Computed values

Calculations on tetragonal barium osmium arsenide (Ba2OsAs2) (space group I4/mmm) with LDA (remark: doubtful: it includes the strain energy of another functional's geometry) yield a formation energy from the elements of -0.3 eV atom⁻¹.